{"compound": "wurtzite GaAs", "method": "r²SCAN", "ΔE relative to the ZB phase [meV/atom]": 11.82}
{"compound": "ZrSn2S2Se4", "space_group": "P-3m1", "method": "optB88-vdW", "lowest zone-center optical phonon frequency (negative if imaginary) [cm⁻¹]": 17.80}
{"compound": "Li2IrIn", "space_group": "F-43m", "method": "r²SCAN", "formation energy [eV per atom]": -0.32}
{"compound": "Zr2PtSi2", "space_group": "P4/mbm", "method": "GGA-PBEsol", "remark": "without LO-TO splitting", "highest-frequency Γ mode without LO–TO splitting [cm⁻¹]": 448}
{"compound": "Ba2CaWO6", "space_group": "C2/m", "system": "uniaxially strained by +2% along [001]", "method": "GGA-PBEsol", "low-frequency dielectric constant": 28.1}
{"compound": "Ba2ZrPdO6", "space_group": "Fm-3m", "method": "r²SCAN", "computed Eg^dir [eV]": 1.422}
{"compound": "In2CuGa3O6", "space_group": "C2/m", "method": "PBEsol+DMFT", "largest long-lived d-shell local moment in the paramagnetic state [Bohr magnetons]": 0.013, "largest unscreened (instantaneous) d-shell local moment [Bohr magnetons]": 0.305, "ratio of the quasiparticle effective mass to the band mass": 1.001}
{"compound": "NbNi5", "space_group": "Cmmm", "method": "r²SCAN", "remark": "without LO-TO splitting", "highest-frequency Γ mode without LO–TO splitting [cm⁻¹]": 271}